formula & space group & system & theory & remark & result \\
\hline
In solute at the Σ5(210)[001] STGB in bcc Mo & - & one segregated atom for every 0.89 nm² of boundary & RPBE & only its sign in r2SCAN was checked against measurements & Rice-Wang change in work of separation per solute atom, solute left in its as-cleaved position (negative if embrittling) -1.11 eV \\
InGaZnO$_{4}$ with an amorphous structure & - & 11 O atoms (those within 4 Å of the defect) at interstitial H (charge -1; as H on metal; nearest metals Ga at 1.6 Å, Zn at 2.9 Å, Ga at 3.2 Å, In at 3.2 Å and Ga at 3.3 Å) & r2SCAN & not checked against measurements; a learned potential made the glass; usually not the lowest form at this charge; without the cell's charged background, about 0.2 eV higher per unit of positive charge & average initial-state O 1s BE shift vs. the same atoms in the defect-free cell -0.11 eV \\
Si(100)-(2×1), with one NH2 and one H on each dimer, and every NH2 on the same side of the row & - & C atom (in C5H8O2; bonded to 3 H and C; one of 2 alike) of reacted acetylacetone (enol) (inserted into a surface Si-Si bond), coverage 0.85 per nm² & r2SCAN ΔSCF on r2SCAN+rVV10 geometries & other products may be lower & binding energy E$_{b}$ of the carbon 1s level with respect to the vacuum level of the surface without adsorbates (calibrated to one measured line) 289.42 eV \\
4H-carborundum & P6$_{3}$mc, hexagonal & diffusion of the O$_\text{C}$-V$_\text{C}$ complex, path: the lowest for long-range travel within one plane, charge +2 & HSE06 & a rival form or path lies close; not checked against measurements & lowest eigenvalue of the saddle-point elastic dipole tensor relative to the orientation-averaged ground state (positive for lattice expansion) -22.0 eV; intermediate principal value of the saddle-point elastic dipole tensor relative to the orientation-averaged ground state (positive = expansive) -1.7 eV; maximum eigenvalue of the elastic dipole difference P$_{saddle}$ − ⟨P$_{gs}$⟩, with ⟨ ⟩ the average over orientations (positive = expansive) 31.4 eV \\
α-quartz SiO2(0001) with 9.7 geminal silanols per nm² & - & F atom (bonded to B; one of 3 alike) of intact adsorbed BF3, coverage 0.70 per nm² & HSE06 ΔSCF on r2SCAN+rVV10 geometries & its lab check passed, but had no case like this & binding energy E$_{b}$ of the fluorine 1s level with respect to the vacuum level of the surface without adsorbates (calibrated to one measured line) 691.88 eV \\
CaZn$_{5}$ & P6/mmm, hexagonal & DFT-r2SCAN optimised crystal structure & LAK & - & G/A (ballistic) across (0001) 0.552 ×10¹⁵ S/m²; G/A (ballistic) across (10-10) 0.557 ×10¹⁵ S/m²; G/A (ballistic) across (11-20) 0.586 ×10¹⁵ S/m²; G/A (ballistic) across (10-11) 0.644 ×10¹⁵ S/m² \\
bare AlN (10-10) substrate & - & Cl atom (bonded to 2 Al of the surface) of reacted AlCl3 (split into AlCl2 (on Al and N) and Cl (on Al)), coverage 1.08 × 10¹⁴ cm⁻² & r2SCAN+rVV10 & other products may be lower & shortest Cl(adsorbate)–Al(surface) bond length 2.34 angstrom; maximum bond length r$_{max}$(Cl–Al_surf) 2.51 angstrom; height z (z = 0 at the top heavy atom of the adsorbate-free surface) 1.9 angstrom \\
vacant Si site near the boundary between Si$_{4}$O$_{5}$N$_{2}$ and a Si(001) substrate & - & on the Si side, 8.9 Å from interface 2, site with 4 Si nearest neighbors, Fermi level at the Si valence band maximum, Si reservoir & r2SCAN & one site in one model; a nearby site is lower; a lower state of another sort isn't counted; not checked against measurements & ΔE$_{f}$, charge state +1 4.06 eV; ΔE$_{f}$, charge state -1 4.53 eV \\
the reaction Ti(N(CH3)2)2(HCl)(NH2)* → Ti(N(CH3)2)2(NH2)* + HCl* on N/Ti-terminated TiN(100) & - & - & harmonic transition-state theory on optB88-vdW//rev-vdW-DF2 & the same calculation in rev-vdW-DF2 missed its lab check on barriers; only an estimate, as no saddle converged; a reactant or product has no intact minimum; further bonds break past the saddle & log10 of the forward rate constant in s⁻¹ at 200 °C 11.2; log10 of the forward rate constant in s⁻¹ at 300 °C 11.7; log10 of the forward rate constant in s⁻¹ at 400 °C 12.0 \\
SiH3 adsorbed on Rh(111) precovered with 4.0 Cl per nm² & - & 1.01 nm² cell & rev-vdW-DF2 & an adsorbed state may be short-lived & net Bader charge of the adsorbate 0.85 e; work function shift upon adsorption -0.21 eV; wavenumber of the stiffest harmonic adsorbate mode 2154 cm^-1 \\
ZrO$_{2}$:Sr (Pca2₁, 6.25% cation-site substitution, 3.12% of O sites vacant for charge balance) & - & (111) film, -2% epitaxial strain, one Zr$_{30}$Sr$_{2}$O$_{62}$ SQS supercell & HSE06 on r2SCAN+rVV10 geometries & not checked against measurements & calculated E$_{g}$ (counting any defect levels) 5.22 eV \\
interfacial Co in the Mo(110)/Si$_{3}$N$_{4}$(0001) coincidence interface (beta polymorph of Si$_{3}$N$_{4}$) & - & preferred site, area per solute 1.05 nm², surface cell ratio 15:2, relative rotation 19.5°, residual Si$_{3}$N$_{4}$ strain 3.6% / 1.5% & r2SCAN & an idealized interface, with no sites tried inside the Si3N4 & r$_{min}$(Co–Si) measured from the solute 2.30 angstrom; r$_{min}$(Co–Mo) measured from the solute 2.48 angstrom; Bader charge of the Co solute -0.54 e; Hirshfeld-partitioned magnetic moment of solute Co 1.23 μ_B; site volume of the Co solute from Voronoi tessellation 14.6 Å^3 \\
Mo on an inner site of N in free-standing monolayer MoSi2N4 & - & - & HSE06 & - & stable defect charge q (E$_{F}$ = midgap) 0.00 e; most positive stable charge state 1 e; minimum stable charge state -1 e \\
electron-impact ion-pair formation from gas-phase Si(SiH$_{3}$) giving Si⁺ + SiH$_{3}$⁻ & - & - & B2GP-PLYP-D3(BJ)//ωB97X-D3(BJ) & not checked against measurements & thermodynamic threshold energy at 0 K 9.21 eV \\
NiAs-type scandium monotelluride & - & DFT-r2SCAN optimised crystal structure & PBEsol + Boltzmann transport with a constant mean free path & the same calculation in r2SCAN missed its lab check; without dispersion, so weakly bound layers or chains may lie too far apart; so anisotropic that a polycrystal's value can lie far from the mean & 1/(e·abs(mean R$_{H}$)) at 295 K 4.10 ×10²² cm⁻³; Hall mobility per nanometre of carrier mean free path (T = 295 K) 0.798 cm²/Vs \\
the gas-phase abstraction Zn(C2H5)2 + H → Zn(C2H4)(C2H5) + H2 & - & - & PBE0-D3(BJ)//ωB97X-D3(BJ) & the same calculation in ωB97M-V missed its lab check on activation energies & enthalpic barrier at 298 K from infinitely separated reactants along the doublet reaction path 10.6 kJ/mol \\
reaction Al(C2H5)2(hfac)* → Al(C2H5)2* + hfac* on Al-terminated θ-CuAl2(001) & - & hfac: hexafluoroacetylacetonate & harmonic transition-state theory on RPBE//rev-vdW-DF2 & the surface itself rearranges; the barrier may be too low, as DFT didn't follow the whole path; DFT didn't follow the whole path & lg(k$_{rev}$/s⁻¹) at 300 °C, site-normalised, unit coverages 6.1 \\
gas-phase dissociation FeCp(SiH3)(CO)2⁺ → Fe(SiH3)(CO)2 + Cp⁺ & - & - & ωB97M-V//ωB97X-D3(BJ) & not checked against measurements; the double hybrid and the other functionals disagree; a ground state's spin is unsure & ΔE of dissociation at 0 K 5.09 eV \\
gas-phase dissociation Ir(thd)(CO) → Ir(CO) + thd & - & thd: 2,2,6,6-tetramethyl-3,5-heptanedionato & PBE0-D3(BJ)//ωB97X-D3(BJ) & not checked against measurements & bond cleavage energy at 0 K 3.70 eV \\
bare GaN(10-10) & - & reaction Be (adatom) + Ga (top layer) → Be (top layer) + Ga (adatom) (an adatom's exchange into the top layer), lateral cell area of 1.32 nm² & transition-state theory on r2SCAN+rVV10 & not checked against measurements & log₁₀ of the first-order rate constant for barrier crossing at 700 °C, in s⁻¹ 10.6; log₁₀ of the first-order rate constant for barrier crossing at 900 °C, in s⁻¹ 11.0; log₁₀ of the first-order rate constant for barrier crossing at 1100 °C, in s⁻¹ 11.3 \\
H-terminated Ge(111) & - & reaction SnCl4(g) + H* → SnCl3* + HCl(g) (exchange with a surface group; the two bonds swap partners) at a surface Ge atom, lateral cell area of 1.25 nm² & RPBE//r2SCAN+rVV10 & not checked against measurements; a lower path may exist & E$_{a}$ (relative to the adsorbed state) 1.75 eV; apparent activation energy (TS relative to the separated reactants) 1.97 eV; reverse barrier from the adsorbed products 1.97 eV; overall barrier height, largest energy difference between any state and a later, higher one, counting desorption 1.97 eV \\
reaction Ru(CH2CHCH2)2(cod)(g) + 28 O3(g) → Ru(s) + 14 CO2(g) + 11 H2(g) + 28 O2(g) & - & cod: 1,5-cyclooctadiene & CCSD(T) with measured sublimation enthalpies & - & ΔH$_{r}$ at 298 K -100.94 eV \\
m-hafnium(IV) oxide & - & chromium atom occupying a hafnium lattice site (Cr$_\text{Hf}$), charge -1, spin 3/2, about C1 symmetry, nucleus: O with 1 Cr at 2.09 Å and 3 Hf at 2.13 to 2.24 Å, 2.09 Å from the atom with the most spin & r2SCAN on HSE06 geometries & in a test radical the isotropic part was over 25% off the all-electron value & isotropic ¹⁷O HFCC 0.78 MHz; ¹⁷O anisotropic HFCC A$_{aniso}$ (A∥ = A$_{iso}$ + 2A_aniso) 0.67 MHz \\
C54 titanium digermanide & Fddd, orthorhombic & relaxed using the r2SCAN functional, a the shortest axis and c the longest & PBEsol + Boltzmann transport with a constant mean free path & not checked against measurements & transverse orbital magnetoresistance Δρ/ρ at Bλ = 100 T nm (averaged over three axes) 0.76 %; transverse orbital magnetoresistance Δρ/ρ at Bλ = 1000 T nm (averaged over three axes) 27 %; relative resistivity change from orbital motion in a longitudinal magnetic field, averaged over three axes at Bℓ = 100 T nm 0.34 %; relative resistivity change from orbital motion in a longitudinal magnetic field, averaged over three axes at Bℓ = 1000 T nm 11 % \\